compound  space group  functional  mean atomic volume [Å³/atom]
tantalum monosulfide  R3̄m  r2SCAN+rVV10  19.0